* single Ti impurity atom in fluorosilicate glass (FSG) (SiOF) with 7% F, for q = +3, averaged over cells with only the lowest-energy site of each counted: r²SCAN (remark: the glass is a bond-switching model) Q_B(Ti) 2.06 e, spin moment of the whole cell (N↑ − N↓) 1 μB
* self-standing graphene sheet, one impact of a neutral 50 eV Ar atom, normal impact, aim point at in-plane distances of 0.76 and 0.86 Å from two outermost-layer C atoms, sample at 0 K, depths referenced to the topmost host atom, negative outward: r2SCAN molecular dynamics (remark: one trajectory, not a mean) change in potential energy ΔU at t = 195.2 fs 26.87 eV, change in potential energy ΔU at t = 236.6 fs 22.36 eV
* amorphous InGaO_x (In/Ga = 1/2), O atom (bonded to 1 In and 2 Ga; 2.43 Å from the defect) at an O vacancy holding two H (charge +2; as one H on metal and a hydroxyl; the missing O was bonded to 3 Ga; nearest metals Ga at 1.8 Å, Ga at 2.3 Å, Ga at 2.7 Å, Ga at 3.0 Å and Ga at 3.0 Å): HSE06 on r2SCAN geometries (remark: such values missed their lab check; a learned potential made the glass) NQCC C_Q for ¹⁷O 6.15 MHz
* clean (-111)-oriented monoclinic HfO2 surface, surface Hf atom (bonded to 5 O, and to I of the adsorbate; 0.8 Å below the adsorbate-free surface's top heavy atom) beside reacted TiI4 (split into I3Ti (on Hf and O) and I (on Hf)), 0.76 nm⁻² coverage: PBEsol ΔSCF on r2SCAN+rVV10 geometries (remark: its lab check passed, but had no case like this; other products may be lower; less sure for a transition metal in a compound) binding energy offset of the hafnium 4f7/2 photoemission peak from the substrate's own peak -0.15 eV
* Co (Fm-3m, #225), free-standing 0.83 nm diameter [111] nanowire, 31 atoms in one repeat length: RPBE on rescaled PBEsol geometries (remark: a lower magnetic state may have been missed) max. site magnetic moment 1.89 μB, minimum local magnetic moment (negative if antiparallel to the largest) 1.70 μB, signed sum of atomic magnetic moments in the 31-atom cell 55.75 μB
* surface reaction of adsorbed NH3 with adsorbed I, giving adsorbed NH2 and HI, on the mixed Sc/Si-terminated (010) face of ScSi with axes ordered c < a < b: optB88-vdW//rev-vdW-DF2 (remark: the same calculation in rev-vdW-DF2 missed its lab check; a lower path, on which other bonds change too, may exist) activation energy relative to the separately adsorbed reactants 2.24 eV
* polar o-Hf0.5Zr0.5O2 with 12.5% of the cations replaced by Ce, (001) layer, +2% biaxial strain, one quasi-random Hf14Zr14Ce4O64 structure, lowest polarization-inversion path found with no constraint on the path, 32 formula units: r²SCAN (remark: not checked against measurements; the path passes a structure below both polar states) polarisation switching barrier 6.5 meV per formula unit
* Ge(100)-(2×1), with one SH and one H on each dimer, and every SH on the same side of the row, W atom (in F5W; bonded to 5 F, and to S of the surface) of the adsorbed product of the step S-H* + WF6 → S-WF5* + HF, coverage 0.78 per nm²: r2SCAN+rVV10 (remark: the product may have lower forms) smallest bond length d(W–F) 1.84 Å, longest W-F bond distance 1.89 Å, interatomic distance of the W-S bond (adsorbate to substrate) 2.28 Å, vertical distance above the highest heavy atom of the adsorbate-free surface 0.7 Å
* interstitial H near the interface of amorphous ZrO2 on amorphous Al2O3, 1.9 Å into the amorphous ZrO2 from interface 2, bonded to 1 O at charge +1, bonded to 2 Zr at charge -1: HSE (remark: one site in one model; the H stays a proton, with its electrons on the stack's own atoms; this method missed its lab check) Fermi contact coupling of 91Zr at the atom carrying the most spin, charge state 0 38.9 MHz
* dangling bond on an As atom back-bonded to one As, one Ga and one In, near the interface between Al2O3 and In0.5Ga0.5As(001) terminated by As, 1.4 Å into the In0.5Ga0.5As from interface 2, the lower As-terminated (001) face of In0.5Ga0.5As against Al2O3, total charge 0, reaction: among the atoms of As-H + HCl, a step that breaks As-H, As-H and Ga-As and forms As-As and H-H: HSE (remark: one path at one site in one model; not checked against measurements) ΔE_rxn 1.06 eV
* gas-phase dissociative ionization e⁻ + LaCl2(NEt2) → LaCl2 + NEt2⁺ (rearranged) + 2 e⁻: ωB97M-V//ωB97X-D3(BJ) (remark: not checked against measurements) thermochemical threshold at 0 K 8.89 eV
* Ga2O3 with an amorphous structure, O atom (bonded to 3 Ga; 3.92 Å from the defect) at an O vacancy holding one H (charge -1; as H on metal; the missing O was bonded to 3 Ga; nearest metals Ga at 1.4 Å, Ga at 1.5 Å, Ga at 2.6 Å, Ga at 2.8 Å and Ga at 3.4 Å): LAK on r2SCAN geometries (remark: such values missed their lab check; a learned potential made the glass; the structure isn't a minimum in HSE06; metals trap two of the electrons) NQCC C_Q for ¹⁷O -4.33 MHz
* C-type Y2O3, hydrogen interstitial next to a fluorine dopant on an oxygen site (H(i)–F(O)), charge -1, spin 1/2, about C1 symmetry, nucleus: Y with 6 O at 2.25 to 2.37 Å, 3.74 Å from the atom with the most spin: HSE Voronoi spin population of the atom 0.129 electrons, s-projected spin magnetization within the atom's PAW sphere 0.005 electrons, PAW-sphere p spin population of the atom 0.020 electrons, atomic d spin population ρ_d (PAW sphere) 0.060 electrons, f-electron spin density integrated over the atomic PAW sphere 0.004 electrons
* CH3 adsorbed on Al-terminated θ-CuAl2(001) precovered with 2.2 Me-amd per nm², 1.83 nm² cell, Me-amd: N,N'-dimethylacetamidinate: rev-vdW-DF2 (remark: this method missed its lab check on clean surfaces; the layer has a lower arrangement that the search missed) adsorption energy (negative values indicate binding) -2.35 eV
* interface model of orthorhombic Hf0.5Zr0.5O2(100) on a-SiO2, O atom (bonded to 2 Hf at 2.12 to 2.19 Å and 2 Zr at 2.14 to 2.29 Å; 2.4 Å from the defect's centre; 5.1 Å into the orthorhombic Hf0.5Zr0.5O2 from the interface) at an O vacancy (charge 0; 5.9 Å into the orthorhombic Hf0.5Zr0.5O2 from the interface) in a stack: r2SCAN ΔSCF on HSE06 geometries (remark: atoms' shifts narrowly missed their lab check; one small model of the interface; the alloy is an ordered stand-in) O 1s CLS referenced to the mean line inside the orthorhombic Hf0.5Zr0.5O2 without the defect 0.25 eV
* *N2O → *NO + *N on CO*-precovered Ir(111), 7.8 CO* nm⁻², supercell area of 1.03 nm²: harmonic transition-state theory on r2SCAN+rVV10//rev-vdW-DF2 (remark: the same calculation in rev-vdW-DF2 missed its lab check on clean surfaces' barriers; the barrier may be too high, as the path starts above the reactants' lowest state; the layer rearranges into a higher form than its reference, and a lower one may exist) log10 of the reverse rate coefficient in s⁻¹ per surface site at 300 °C, for unit coverages of the reacting species -0.7, log10 γ (reaction probability per gas-phase collision with the surface, no blocking by the layer, 300 °C) -5.5
* Ti-for-W substitution in amorphous Ru46W28N26, sample mean, one value per site: r²SCAN (remark: not checked against measurements; a learned potential made the glass; only 2 sites gave a value; sites were chosen for an easy hop of the host's atom) binding energy to a neighboring W vacancy (positive = attractive) -0.16 eV, E_m into a neighbouring V_W 0.66 eV, Q − Q_self for the vacancy hop, with W as the self-diffusing atom (barrier difference less binding) -0.48 eV
* cubic ZnS (F-43m) with a 3.12% Br fraction on the S sublattice (8.0×10²⁰ cm⁻³), periodic neutral impurities, r2SCAN lattice of the undoped host, spin-orbit coupling neglected: r²SCAN (remark: not checked against measurements) number of free electrons per dopant atom 1
* amorphous In-Ga-Zn oxide (In:Ga:Zn = 1:4:1), Ga atom (bonded to 5 O at 1.87 to 1.98 Å), defect-free, quenched sample 4: r²SCAN (remark: such values missed their lab check; a learned potential made the glass) nuclear quadrupole coupling constant C_Q of ⁷¹Ga 9.4 MHz, η (EFG) 0.34
* rock-salt MgO with 1 Nb for Mg and 3 Li for Mg in 16 formula units, lowest arrangement found, stress-free, space group Fmm2, pseudocubic axes a ≤ b ≤ c: DFT-LDA (remark: the same calculation in r2SCAN+rVV10 missed its lab check) soft-mode frequency (E ∥ a) 302 cm^-1, wavenumber of the soft transverse optical phonon polarised along b 232 cm^-1, polar soft-mode frequency ω_SM along c 232 cm^-1, relative contribution of the soft mode to the lattice dielectric constant along a 0.15, relative contribution of the soft mode to the lattice dielectric constant along b 0.13, c-axis soft-mode contribution normalized to the c-axis ionic dielectric constant 0.13
* hexagonal La2O3 (P-3m1), C on O's site, net spin 2 μB at charge 0 and 1 μB at charge -1: HSE (remark: the carrier changes its orbital on the way; such barriers missed their lab check, and real ones can be far lower) ΔE_b for electron capture, q = 0 (classical, from potential energy curves along the configuration coordinate) 0.74 eV, Marcus barrier for electron capture in charge state 0 0.74 eV
* amorphous GeSe, reaction Ge-Se + HCl → Ge-Cl + H-Se of one molecule with one Ge-Se bond, at one 2.4 Å bond picked as typical, with the attacked Ge bonded to 2 Se and 2 Ge, and the leaving Se to 2 Ge at an angle of 96° to the bond: r2SCAN+rVV10 (remark: a learned potential made the glass; other bonds change too; the highest of 2 saddles; rough, as the saddle's unstable mode wasn't resolved; the attacked bond doesn't fully break) transition-state ΔZPE with respect to the free molecule and the bare glass 0.03 eV
* 4H-SiC, oxygen interstitial next to a silicon-on-carbon antisite defect (O(i)–Si(C)), 4H polytype, charge +1, spin 1/2, on the quasi-cubic site of C, about C1 symmetry, nucleus: Si with 4 C at 1.87 to 1.89 Å, 4.63 Å from the atom with the most spin: PBEsol on HSE06 geometries (remark: this charge is never the stable one) Voronoi spin population of the atom 0.045 electrons
* non-crystalline Al2O3 layer over a non-crystalline SiO2 underlayer, O atom (bonded to 3 Al at 1.72 to 1.91 Å; 2.6 Å from the defect's centre; 5.3 Å into the amorphous Al2O3 from the interface) at an O vacancy (charge +2; 5.2 Å into the amorphous Al2O3 from the interface) in a stack: HSE06 ΔSCF (remark: atoms' shifts narrowly missed their lab check; one small model of the interface; includes a wider rearrangement of the stack) O 1s BE shift vs. the same atom without the defect 0.50 eV